Simulation summary

| formula | space group | case | theory | result |
|---|---|---|---|---|
| Y4CSeS2 | P2/m | - | r2SCAN-L | density of states within about 0.4 eV of the Fermi energy 0.292 states/eV per atom |
| GdPt2In | - | film, in (10-10) orientation,, thickness ≈ 8 Å, Y substituted for the outermost Gd | r2SCAN meta-GGA | total magnetic moment per atom 0.9 μB/atom |
| stibnite Sb2S3 | Pnma | point defect As_{S} (2-fold site), 1/24 substitution | HSE06+D3 | unit-cell parameter a 11.57 angstrom; lattice constant b 3.820 angstrom; c 11.26 angstrom; average nearest-neighbor distance at the 2-coordinate dopant site 2.668 angstrom; per-atom volume change ΔV/V0 0.679 % |
| MoVS3Se | Cm | 2D sheet, 2L | rVV10 | density of states within about 0.2 eV of the Fermi energy 0.608 states/eV per atom |